Calculated properties

Compound	Method	a-axis plasma energy [eV]	Plasma energy along the c axis [eV]
CaC2-type lutetium dicarbide	r2SCAN meta-GGA	6.9	8.5